DFT results

When the (100) face of strontium copper gallium nitride (SrCuGaN) (space group P4/nmm) (15.0 Å thick layer) is calculated with GGA-PBEsol, the E$_{surf}$ is 1.0 J m-2. When an aluminum-for-indium substitution (Al$_{\mathrm{In}}$) in HfAuIn intermetallic (space group P$\bar{6}$m2) (substituted fraction x = 1/12) is calculated with HISS (remark: doubtful), the density of electronic states g(E) within roughly 0.4 eV on either side of the Fermi level is 0.352 states/eV per atom. When a neutral iron vacancy defect (Vac$_{\mathrm{Fe}}$) in SrLaFeSnO$_6$ (space group Pc) (supercell size: 40 atoms) is calculated with HSE06 (remark: not the ground state; doubtful: two programs disagree under PBEsol), the net spin magnetization integrated over the cell is 12 μB. When a MgLaNO(100) slab (space group Pca2$_1$) (5.7 Å thick layer) is calculated with HSE06, the EA is 1.4 eV. When Pt$_2$Au intermetallic (space group I4/mmm) is calculated with MACE-MPA-0 (machine-learned potential), the formation enthalpy is 0.1 eV/atom. We ran MACE-MPA-0 (machine-learned potential) on a neutral palladium vacancy defect (Vac$_{\mathrm{Pd}}$) in Mg$_2$PdZn$_5$ intermetallic (space group I4/mmm) (supercell size: 32 atoms, reference: pure elements) and found that its energy of formation is 1.7 eV. We ran GGA-PBEsol on the (100) face of mercury thallium sulfide (HgTl$_4$S$_2$) (space group P$\bar{1}$) (7.8 Å thick layer) and found that its E$_{surf}$ is 0.2 J m-2. When a tin-for-silicon substitution (Sn$_{\mathrm{Si}}$) (site 5 of 7) in Si$_{11}$C (space group Pmm2) (substituted fraction x = 1/44) is calculated with GGA-PBEsol, the ΔE$_{sub}$ is 0.8 eV. We ran HISS+SOC on the (100) surface of KLi2Sb (space group Pmmn) (14.2 Å film) and found that its EA is 2.4 eV. When YRh$_2$Zn$_4$ intermetallic (space group P4$_2$/mnm) is calculated with BEEF-vdW (remark: doubtful: it includes the strain energy of another functional's geometry), the formation enthalpy is -0.4 eV/atom. We ran LDA on niobium tungsten vanadium oxide (NbWV$_2$O$_8$) (space group Cm) and found that its density of electronic states g(E) within roughly 0.4 eV on either side of the Fermi level is 0.478 states/eV per atom, its spin polarization near the Fermi level is 68.18 % and its maximum local spin moment is 1.871 μB. When a molybdenum-for-ruthenium substitution (Mo$_{\mathrm{Ru}}$) in Ru$_2$IrCuAl$_2$ intermetallic (space group P4/mmm) (substituted fraction x = 1/8) is calculated with SevenNet-0 (machine-learned potential), the ΔE$_{sub}$ is -0.3 eV. When the (010) face of hafnium niobium molybdenum carbide (HfNb$_2$MoC$_4$) (space group C2/m) (7.9 Å thick layer) is calculated with optB88-vdW, the work function Φ is 4.1 eV. We ran GGA-PBEsol on a thin film exposing the (10$\bar{1}$1) face of CoNi$_2$Al$_2$ intermetallic (~9 Å thick, indexed on the ordered crystal's axes, outermost Al replaced by Si) and found that its work function Φ is 4.7 eV. When a two-dimensional (2D) nanosheet of NbPtS$_2$Se$_2$ (space group Pm) (2-layer-thick film) is calculated with r2SCAN+D3(BJ) (remark: doubtful), the work function Φ is 5.2 eV. When the (010) face of hafnium titanium nitride (HfTi$_4$N$_5$) (space group Immm) (8.6 Å thick layer) is calculated with GGA-PBEsol, the computed bandgap is 0.0 eV.